When the (Cl(C) + Si(C)) complex in 4H-SiC (4H polytype, charge +2, spin 1/2, on the hexagonal site of C and the quasi-cubic site of C, about Cs symmetry, nucleus: Si with 4 C at 1.88 to 1.92 Å and 1 Si at 2.62 Å, 2.62 Å from the atom with the most spin) is calculated with DD-PBE0 on HSE06 geometries (remark: the isotropic part lacks core polarization), the ²⁹Si isotropic hyperfine coupling constant is -0.13 MHz and the silicon-29 dipolar hyperfine coupling constant (A∥ − A_iso)/2 is -1.50 MHz.

We ran ωB97X-D3(BJ) on the reactant complex of the gas-phase abstraction Rh(Me-amd)(CO)2 + CH3 → Rh(CH3NC(CH2)NCH3)(CO)2 + CH4 (doublet; Me-amd: N,N'-dimethylacetamidinate) and found that its entropy difference ΔS vs. free reactants (298 K, 1 bar) is -101.1 J/(mol K), its net Hirshfeld charge on the first reactant moiety is 0.00 e and its spin density summed over the first reactant's atoms is 0.04.

When the (Zn(In) + V(In)) complex in c-In₂O₃ (In sites: CN = 6 to O, d_avg = 2.18 Å, and CN = 6 to O, d_avg = 2.19 Å, M = 2 μB (q = 0), 1 μB (q = -1)) is calculated with DD-r2SCAN (remark: the carrier changes its orbital on the way; from an extrapolated curve; such barriers missed their lab check, and real ones can be far lower), the classical barrier to electron trapping by the defect in charge state 0, from configuration-coordinate curves is 0.03 eV and the electron capture barrier from Marcus theory (initial charge state 0) is 0.01 eV.

When the ligand transfer F* + Zn(C2H5)2 → C2H5* + ZnF(C2H5), which hands C2H5 to a top Zr atom (originally bonded to 6 F) on (-111) face of β-ZrF₄ (1.80 nm² surface cell) is calculated with RPBE//r2SCAN+rVV10 (remark: r2SCAN+rVV10 missed its lab check on barriers; a lower path may exist; the product has a lower form), the highest overall barrier between any state and a later state, with the desorption step counted is 1.73 eV.